{"formula": "Tl2SnCl2F2", "sg": "I4/mmm", "xc": "r²SCAN+rVV10", "cell volume per atom [Å³ per atom]": 25}
{"formula": "hexagonal Ti2AuN", "sg": "P63/mmc, no. 194", "xc": "DFT-r2SCAN", "interband contribution to ε2 at 0.5 eV": 64, "interband contribution to ε2 at 0.75 eV": 62, "interband contribution to ε2 at 1 eV": 53, "interband contribution to ε2 at 1.25 eV": 37, "interband contribution to ε2 at 1.5 eV": 28, "interband contribution to ε2 at 2 eV": 18}
{"formula": "orthorhombic CaU3P4", "sg": "Cmmm, no. 65", "xc": "DFT-r2SCAN", "cell volume per atom [Å³ per atom]": 24}
{"formula": "cubic ordered Hf0.5Ti0.5Rh", "sg": "Fm-3m, no. 225", "xc": "DFT-r2SCAN", "avg. Bader charge (Hf) [e]": 1.63, "avg. Bader charge (Ti) [e]": 1.43, "avg. Bader charge (Rh) [e]": -1.53}
{"formula": "Ba2O(OH)2", "sg": "C2/m", "xc": "DFT-r2SCAN", "conduction-band effective mass [mₑ]": 0.72}
{"formula": "tetragonal IrPdPt6", "sg": "P4/mmm, no. 123", "xc": "DFT-r2SCAN", "minimum Ir–Pt interatomic distance [Å]": 2.76, "closest Pt–Pt contact distance [Å]": 2.76, "minimum Pd–Pt interatomic distance [Å]": 2.78}
{"formula": "orthorhombic Mg3Ga5", "sg": "Cmcm, no. 63", "xc": "DFT-r2SCAN", "Ga 4s contribution to N(EF) in states per eV per Ga atom": 0.060, "Ga 4p contribution to N(EF) in states per eV per Ga atom": 0.23}
{"formula": "rhombohedral Nb3VS8", "sg": "R-3m, no. 166", "xc": "r²SCAN+rVV10", "incompressibility [GPa]": 42}
{"formula": "hexagonal AcHS", "sg": "P63/mmc, no. 194", "xc": "DFT-r2SCAN", "density-of-states mass of conduction electrons [mₑ]": 0.42, "Nc at room temperature [cm⁻³]": 6.8e+18, "energy offset of the second conduction band from the first [eV]": 0.79, "hole effective mass mh* [mₑ]": 1.6, "m*_DOS,h [mₑ]": 4.1, "effective density of states in the valence band at room temperature [cm⁻³]": 2.1e+20}
{"formula": "Sc6Pd5Bi", "sg": "Immm", "xc": "DFT-r2SCAN", "computed E_gap with SO coupling [eV]": 0.00}
{"formula": "triclinic In2Bi3", "sg": "P1, no. 1", "xc": "DFT-HSE06", "computed electronic band gap [eV]": 0.0}
{"formula": "monoclinic NaGd3Ti2Sb2O14", "sg": "C2/m, no. 12", "xc": "DFT-r2SCAN", "avg. Bader charge (Na) [e]": 0.89, "avg. Bader charge (Gd) [e]": 2.19, "avg. Bader charge (Ti) [e]": 2.40, "avg. Bader charge (Sb) [e]": 3.11, "avg. Bader charge (O) [e]": -1.32}
{"formula": "orthorhombic RhIr2Pt", "sg": "Pmm2, no. 25", "xc": "DFT-r2SCAN", "mean Bader atomic volume of rhodium [Å^3]": 13.2, "mean Bader atomic volume of iridium [Å^3]": 14.5, "mean Bader atomic volume of platinum [Å^3]": 15.1}
{"formula": "orthorhombic GdYS3", "sg": "Pnma, no. 62", "xc": "DFT-r2SCAN", "electron mass parallel to the b-axis [mₑ]": 0.39, "electron effective mass along [001] [mₑ]": 0.45, "electron effective mass me* along the a direction [mₑ]": 0.48}
{"formula": "orthorhombic NiAlF5", "sg": "Immm, no. 71", "xc": "DFT-HSE06", "computed electronic band gap [eV]": 5.9}
{"formula": "monoclinic ordered Cs0.5K0.5MnCl3", "sg": "C2/c, no. 15", "xc": "r²SCAN+U+rVV10", "conduction-band effective mass [mₑ]": 0.62}
{"formula": "tetragonal La2Co3IrP4", "sg": "P-4m2, no. 115", "xc": "DFT-r2SCAN", "ΔEf [eV/atom]": -1.0}
{"formula": "tetragonal SrAg2Ga2", "sg": "I4/mmm, no. 139", "xc": "DFT-r2SCAN", "4d orbital population per Ag atom (occupied states)": 9.8, "DOS-weighted average of E − EF over occupied Ag 4d states [eV]": -5.26, "4s orbital population per Ga atom (occupied states)": 1.4, "DOS-weighted average of E − EF over occupied Ga 4s states [eV]": -6.02, "4p orbital population per Ga atom (occupied states)": 2.4, "DOS-weighted average of E − EF over occupied Ga 4p states [eV]": -2.65}
{"formula": "trigonal Ba2PdBi6", "sg": "P-3m1, no. 164", "xc": "r²SCAN+rVV10", "incompressibility [GPa]": 48}
{"formula": "triclinic Y6NiI10", "sg": "P-1, no. 2", "xc": "r²SCAN+rVV10", "C11 [GPa]": 47.7, "C12 [GPa]": 9.9, "C13 [GPa]": 10.0, "C22 [GPa]": 50.2, "C23 [GPa]": 10.7, "C33 [GPa]": 44.4}
{"formula": "trigonal InPu2Cl6", "sg": "P-31m, no. 162", "xc": "r²SCAN+rVV10", "ab-plane hole mass [mₑ]": 33}
{"formula": "orthorhombic CdSb2", "sg": "Pna21, no. 33", "xc": "DFT-HSE06", "computed Eg (direct) [eV]": 1.24, "computed E_gap with SO coupling [eV]": 1.20, "computed direct band gap with SOC [eV]": 1.20}
{"formula": "cubic CmTc2O8", "sg": "Fm-3m, no. 225", "xc": "DFT-r2SCAN", "ΔEf [eV/atom]": -2.0}
{"formula": "tetragonal Ba2ScMoO6", "sg": "I4/mmm, no. 139", "xc": "r²SCAN+U", "conduction-band effective mass [mₑ]": 0.84}
{"formula": "orthorhombic Rb2Pt3Se4", "sg": "Fmmm, no. 69", "xc": "DFT-HSE06", "computed Eg (direct) [eV]": 2.04, "computed E_gap with SO coupling [eV]": 1.85, "computed direct band gap with SOC [eV]": 2.04}
{"formula": "Rb3Ag2CrBr9", "sg": "P-3m1", "xc": "r²SCAN+U+rVV10", "magnetic moment [μ_B/atom]": 0.3}
{"formula": "Mg2Ir5AlP2", "sg": "P4/mbm", "case": "193Ir Mössbauer spectrum", "xc": "DFT-r2SCAN", "⟨δ⟩ relative to Ir metal [mm/s]": -0.48}
{"formula": "Y10Ga3Te3", "sg": "P-62m", "xc": "DFT-r2SCAN", "cell volume per atom [Å³ per atom]": 27}
{"formula": "monoclinic KCoFe(PO4)2", "sg": "P21/c, no. 14", "xc": "r²SCAN+U", "absolute value of the nuclear quadrupole coupling constant of cobalt [MHz]": 95.4, "highest Co NQR frequency [MHz]": 20.2, "Fe-site Vzz [×10²¹ V/m²]": 3.50, "Fe-site field-gradient asymmetry parameter": 0.57}
{"formula": "trigonal Gd2H2Br3Cl", "sg": "P3m1, no. 156", "xc": "r²SCAN+rVV10", "density-of-states mass of conduction electrons [mₑ]": 21, "Nc at room temperature [cm⁻³]": 2.4e+21, "energy distance to the next-lowest conduction band with the same spin orientation [eV]": 0.00, "hole effective mass mh* [mₑ]": 2.0, "m*_DOS,h [mₑ]": 2.4, "effective density of states in the valence band at room temperature [cm⁻³]": 9.6e+19}
{"formula": "rhombohedral Y3Mn3S8", "sg": "R-3m, no. 166", "xc": "DFT-r2SCAN", "avg. Bader charge (Y) [e]": 2.03, "avg. Bader charge (Mn) [e]": 1.31, "avg. Bader charge (S) [e]": -1.25}
{"formula": "trigonal KRuAsO6", "sg": "P312, no. 149", "xc": "r²SCAN shifted to the HSE06 gap", "refractive index at 589 nm (E ⊥ c)": 2.75, "index of refraction along c at a wavelength of 589 nm": 2.15}